| crystal | space group | system | method | remark | substitution energy [eV] |
|---|---|---|---|---|---|
| Ca2Zn7Al | P-4m2, No. 115 | La substituting for Ca, site fraction 1/8 | r2SCAN | - | -0.8 |
| Tl2ZrF6 | P-3m1, No. 164 | In substituting for Tl, site fraction 1/6 | HSE06 | - | 0.5 |
| ordered BeSe0.25Te0.75 | P-4m2, No. 115 | P substituting for Se, site fraction 1/8 | PBEsol | doubtful | 1.7 |
| ScPt2Si2 | P4/nmm, No. 129 | Sb substituting for Si (4-fold site), site fraction 1/16 | SevenNet-l3i5 (machine-learned potential) | - | 0.8 |
| In5Al2As7 | I-4m2, No. 119 | Hg substituting for In (site 1 of 3), site fraction 1/10 | PET-OMat-S (machine-learned potential) | - | 1.1 |
| As2Se3 | C2/m, No. 12 | Mn substituting for As (6-fold site), site fraction 1/12 | rVV10 | - | -0.6 |
| MgCdHgTe3 | Cm, No. 8 | Cu substituting for Hg, site fraction 1/6 | PBEsol | - | 0.8 |
| In | I4/mmm | As substituting for In, 1 in 32 | HSE06 | - | 0.4 |
| vacancy-ordered double perovskite Rb2PtCl6 | - | Cs substituting for Rb, site fraction 1/8 | HSE06 | doubtful: it includes the strain energy of another functional's geometry | -0.1 |
| c-Zr3N4 | I-43d | In substituting for Zr, 1 in 12 | HSE06 | doubtful: it includes the strain energy of another functional's geometry | 6.8 |
| YPdZn | P31m, No. 157 | Au substituting for Zn, site fraction 1/9 | r²SCAN+SOC | - | -0.6 |
| In5AlP2As4 | P3m1, No. 156 | Sb substituting for P (next to 3 Al and 1 In), site fraction 1/8 | r2SCAN | - | 0.4 |
| GeSi2 | Pm, No. 6 | B substituting for Si (site 4 of 8), site fraction 1/16 | PBEsol | doubtful | 0.8 |
| Mg2Ge | P31m | Pb substituting for Mg (4-fold site), 1 in 18 | r2SCAN | - | 1.7 |
| Mg3CdZn2Te6 | P1, No. 1 | S substituting for Te (site 5 of 6), site fraction 1/24 | optPBE-vdW | doubtful: it includes the strain energy of another functional's geometry | -1.0 |
| OII-HfO2 | - | Ag substituting for Hf, site fraction 1/8 | r2SCAN | - | 13.1 |
| FeRh2Pt9 | P4/mmm, No. 123 | Ru substituting for Fe, site fraction 1/4 | r2SCAN | - | 1.4 |
| Ba3Sn2O7 | I4/mmm, No. 139 | Fe substituting for Sn, site fraction 1/4 | r2SCAN | - | 1.7 |
| CaGeTe2 | R-3m | Sb substituting for Te, 1 in 14 | LDA | doubtful: it includes the strain energy of another functional's geometry | 1.5 |
| chalcopyrite-type ZnSnSb2 | - | Pb substituting for Zn, site fraction 1/10 | HSE06 | doubtful | 1.4 |
| ZrPd2Au | I4/mmm, No. 139 | Cu substituting for Pd, site fraction 1/16 | PBEsol | - | 1.1 |
| VSiTe | P4/nmm, No. 129 | Se substituting for Te, site fraction 1/8 | rVV10 | - | -0.5 |
| HfTiPd4Al2 | P-6m2, No. 187 | Ga substituting for Al, site fraction 1/8 | r2SCAN | - | 0.3 |
| WSn3S4Se4 | R3m, No. 160 | P substituting for S (next to 3 Sn), site fraction 1/8 | SevenNet-l3i5 (machine-learned potential) | - | 1.2 |